Computed values

1. ruthenium (Ru) in #194, vacancy-trapped phosphorus, vacancy creation plus P insertion beside 12 Ru, PH3 dissociating to supply P and give off H2: PBEsol on rescaled r²SCAN geometries (remark: not checked against measurements) solution energy without ZPE correction 0.07 eV, impurity solution energy after r2SCAN zero-point correction -0.14 eV
2. three-step thermal ALD of Rh on the Rh(111) surface (Rh(acac)(CO)2 → O2 → CH3OH), doses: 10 Pa for 2 s then 100 Pa for 10 s then 100 Pa for 10 s, with 5 s purges, acac: acetylacetonate: a mean-field microkinetic model on rev-vdW-DF2 (worse than guessing on published processes) (remark: this model missed its lab check; depends on steps whose barriers are unknown; the model has no sink for the precursor's carbon, so any that stays limits growth; unlimited, CVD-like growth from an endless supply of gas, with solid C favoured) net per-cycle Rh growth at 300 °C 5.9 atoms/nm², net per-cycle Rh growth at 400 °C 51 atoms/nm²
3. As-doped SnO2 (P42/mnm, 6.25% of Sn sites substituted, 1.7×10²¹ cm⁻³), periodic charge-neutral doping, pristine r2SCAN lattice constants, SOC not included: HSE06 on r²SCAN geometries (remark: not checked against measurements) energy of the lowest split conduction-band-edge level in the doped crystal relative to the undoped edge -0.645 eV, spectral weight of the lowest level of the split conduction band edge 87 %, doping-induced shift of the second-lowest level of the split conduction band edge 2.194 eV, spectral weight of the second-lowest CBM-derived level 11 %
4. polar orthorhombic hafnium oxide in #29, C substitutional on O (C_O), charge -1, spin 1/2, on the O site with 4 Hf at a mean 2.18 Å, about C1 symmetry, nucleus: Hf with 6 O at 2.09 to 2.31 Å and 1 C at 2.21 Å, 2.21 Å from the atom with the most spin: DFT-HSE06 (remark: the electron may be partly the host's own; the isotropic part lacks core polarization) isotropic hyperfine coupling constant of ¹⁷⁷Hf 83.0 MHz, dipolar ¹⁷⁷Hf hyperfine coupling constant T (A∥ = a_iso + 2T) 11.6 MHz